crystal & space group & case & theory & remark & calculated bandgap energy [eV] \\
\hline
(11-20)-oriented KCuTe surface & P-6m2 & slab thickness = 11.0 Å & DFT-r2SCAN & - & 1.6 \\
TaAs2 & C2/m & - & DFT-HSE06 & - & 0.0 \\
Zr2TiMoSe8 & C2/m & isolated sheet, layer count 2 & r2SCAN+rVV10 & - & 0.0 \\
(0 0 1)-oriented Rh2In9 surface & P21/c & slab thickness = 14.5 Å & DFT-r2SCAN & - & 0.0 \\
(1 1 0)-oriented MnAlSi surface & I4mm & slab thickness = 8.5 Å & DFT-PBEsol & - & 0.0 \\
Ba2S5O & C2 & - & DD-PBE0 & - & 2.5 \\
(10-10)-oriented Ca2LaGa6 surface & P6/mmm & slab thickness = 6.4 Å & DFT-HSE06 & - & 0.0 \\
Zr2TiSi2 & P4/mbm & - & HISS & - & 0.0 \\
SnPb3O8 & Pm & - & MS0 & - & 0.0 \\
K2MnHgCl6 & P-1 & (110) surface, 10.8 Å film & DFT-HSE06 & not the ground state; doubtful: the cells may differ in a second way, such as a distortion that only some of them made, so their differences needn't come from the stated change & 3.4 \\
RhAg8 & I4/mmm & - & vdW-DF3-opt1 & - & 0.0 \\
(1 0 0)-oriented U2Co2Al surface & P4/mbm & slab thickness = 3.5 Å & DFT (LDA) & - & 0.0 \\
(1 0 0)-oriented KHBr2 surface & I4/mcm & slab thickness = 7.3 Å & DFT-HSE06 & - & 5.8 \\
Sr3Al2Sn2 & Immm & - & HSE12s & - & 0.0 \\
Zr6AlCrO2 & Amm2 & - & DFT-HSE06 & - & 0.0 \\
MnNi2Zn & Fm-3m & - & HISS & - & 0.0 \\